formula & case & theory & remark & log10 of the forward rate constant in site⁻¹ s⁻¹ at 200 °C and unit coverages & log10 of the forward rate constant in site⁻¹ s⁻¹ at 300 °C and unit coverages & log10 of the forward rate constant in site⁻¹ s⁻¹ at 400 °C and unit coverages \\
\hline
reaction Ru(PhEt)(chd)* + O* → Ru(cyclo[C(CHCH3)CHCHCHCHCH])(chd)* + OH* on Ru(0001) precovered with 7.5 O per nm² & 1.59 nm² cell, PhEt: ethylbenzene, chd: 1,3-cyclohexadiene & harmonic transition-state theory on optB88-vdW//rev-vdW-DF2 & the same calculation in rev-vdW-DF2 missed its lab check on clean surfaces' barriers; may be too fast, as any rise to the separated fragments isn't counted & 1.0 & 3.3 & 4.9 \\